Calculated properties

PdNb2Si2 [Immm, no. 71], +0.75% [100] uniaxial strain | HSE12s | calculated VBM–CBM gap: 0.00 eV